Compound, Symmetry, System, Method, Remark, Result
single Cu atom on freestanding GaS monolayer with one S vacancy in the top S layer, -, -, RPBE on r2SCAN+rVV10 geometries, the same calculation in r2SCAN+rVV10 missed its lab check, "maximum binding energy over all sites, relative to the free atom (positive = bound) 1.75 eV; ETS − E_free atom for penetration through the sheet -0.18 eV; relative energy of the deepest site (zero: adatom on pristine sheet) -1.41 eV; energy at the top of the pass-through path measured from the adatom state on the pristine monolayer 0.17 eV"
wurtzite GaN, P63mc, "Ag on Ga's site, net spin 3 μB at charge +1 and 2 μB at charge 0", HSE06 + one-dimensional multiphonon theory, "such values missed their lab check badly, and real capture can be far faster", "hole trapping cross-section at room temperature, direct multiphonon mechanism, trap charge 0 before capture 2.8e-15 cm²; hole trapping cross-section at 150 K, direct multiphonon mechanism, trap charge 0 before capture 3e-15 cm²; hole trapping cross-section at 450 K, direct multiphonon mechanism, trap charge 0 before capture 3.1e-15 cm²; Cp (300 K, direct multiphonon capture, defect charge q = 0 before capture) 2.9e-08 cm³/s; local Arrhenius activation energy of the cross-section for capturing a hole at charge 0, near 300 K 0.00 eV"
"rearranged form of amorphous SiO2 with OH, after adsorbing 2.8 HCl per nm²", -, "reaction HCl(g) → HCl(surface, split or whole), 1.45 nm² cell", rev-vdW-DF2//r2SCAN+rVV10, "not checked against measurements; a rebuilt layer, which a real surface needn't reach; one patch of a glass that a learned potential made", mean ΔE_rxn from zero up to this coverage -0.51 eV; average reaction energy from 1.4 per nm² to this coverage -0.38 eV
amorphous Al2O3 with 7.2×10¹⁴ OH/cm², -, "reaction O-H* + Hf(NMe2)4 → O-Hf(NMe2)3* + HNMe2 (Hf(NMe2)4 = tetrakis(dimethylamido)hafnium) at a full inhibitor layer of acetylacetone (enol) (bound by Hacac + OH* → C5H7O2* + H2O; 3.6 per nm²), less one molecule per cell,, slab cell with a surface area of 1.11 nm²", rev-vdW-DF2//r2SCAN+rVV10, not checked against measurements; one patch of a glass that a learned potential made; the separated products may be too high; the slab has a lower form, ΔEr for non-interacting reactants going to non-interacting products -0.14 eV
fifth transition state in the aqueous cleavage of the Si-O bond of SiF3-OSiH3 (a cluster model of SiO2) by water (helped by F⁻), -, "3 further explicit waters, etchant at 1 mol/L, associative path; at this point: 3 H transfers", B3LYP-D4/C-PCM, -, internuclear distance of the scissile Si–O bond to the leaving group 1.851 Å; magnitude of the imaginary frequency ν‡ 498 1/cm
supported Co_6 cluster on bare β-phase Si3N4(0001), -, lowest-energy 3D or upright configuration, r2SCAN+rVV10, "an atom lies within the surface; the surface is metastable, as it has a lower form", r_min(Co-Co) within the cluster 2.37 Å; distance to the nearest surface N atom 1.94 Å; total Bader charge of the cluster 2.40 e; Σm_Hirshfeld over the cluster atoms (spin only) 11.9 μB; adhesion energy from a single-point free-cluster reference at the supported geometry (positive if bound) 15.18 eV
gas-phase CO elimination from W(C2H4)(CO)4⁻ yielding W(C2H4)(CO)3⁻, -, -, ωB97M-V//ωB97X-D3(BJ), not checked against measurements, energy of dissociation at 0 K 1.60 eV
a-SiC:H with 42 at.% H (modeled as Si40C44H60), -, "reaction Si-H + HF → Si-F + H2 of one molecule with one Si-H bond, single representative site, d(Si–H) = 1.51 Å, attacked Si coordination: 1 H + 3 C, leaving H coordination: 1 Si", rev-vdW-DF2 on r2SCAN+rVV10 geometries, "barely checked against measurements; the glass is a bond-switching model; probably about 0.2 eV too low, to judge by coupled cluster on molecules", ΔE‡ (relative to the separated gas molecule and glass) 1.22 eV; barrier height from the molecule's lowest-energy configuration adjacent to the bond 1.52 eV